Simulation summary

Hg3ZnSTe3 (R3m) by DFT (r2SCAN) → calculated band gap 0.00 eV
SnBi2Zr3 (Cmcm) by HSEsol → calculated band gap 0.00 eV
Ga3CuAgNi3 (Pmm2) by DFT (r2SCAN) → calculated band gap 0.00 eV
SrVSbO6 (P1) by DFT (r2SCAN) → calculated band gap 2.10 eV
Ir3Ge7-type molybdenum antimonide by DFT (r2SCAN) → calculated band gap 0.00 eV
MoNbO5 (Pmma), in the IrMoO5 lattice by DFT (r2SCAN) → calculated band gap 0.00 eV
Pb7Nb10 (P-31m), -2.4% biaxial strain parallel to (0001) by hybrid DFT (HSE06) → calculated band gap 0.00 eV
C8H12O4 (P-1) by r2SCAN0 → calculated band gap 6.00 eV
C10H4N2S2 (P-1), pressurized to 4 GPa by TASK → calculated band gap 1.69 eV
Au6NiCoMn (Cm) by hybrid DFT (HSE06) → calculated band gap 0.00 eV
Cs3NaPd2H4 (Amm2) by DFT (PBEsol) → calculated band gap 0.41 eV
Fe2TaB4 (Immm) by MS-B86bl → calculated band gap 0.00 eV
SrCs2F4 (I4/mmm) by RS-DDH → calculated band gap 10.09 eV
CrTaTi4B4 (P3m1), in the Ti4TaCrC4 lattice by hybrid DFT (HSE06) → calculated band gap 0.00 eV
ZnSn2Mg3O6 (P4mm), pressurized to 4.5 GPa by HSE06+D3 → calculated band gap 2.42 eV
helium (P6_3/mmc), pressurized to 1.5 GPa by HSE06+D3 → calculated band gap 20.70 eV
ZnHg3Se4 (Amm2), +1.5% biaxial strain parallel to (100) by DFT (PBEsol) → calculated band gap 0.00 eV
LiH3O2 (C2/m), -0.75% biaxial strain parallel to (001) by r2SCANh → calculated band gap 6.53 eV
Al5Co6Si (Cmmm) by DFT (PBEsol) → calculated band gap 0.00 eV
shandite-type In2Ni3Se2, uniaxially strained by +1% along [1-100], zero transverse strain by DFT (PBEsol) → calculated band gap 0.00 eV
Ca3BaS4 (P4/mmm), in the BaSr3S4 lattice by hybrid DFT (HSE06) → calculated band gap 3.35 eV
Ir8W (I4/mmm) by DFT-LDA → calculated band gap 0.00 eV
IrCo6Ni5 (Cmmm), +1.5% uniaxial strain along [001] by hybrid DFT (HSE06) → calculated band gap 0.00 eV
C14H4Te12 (P-1) by rVV10 → calculated band gap 0.15 eV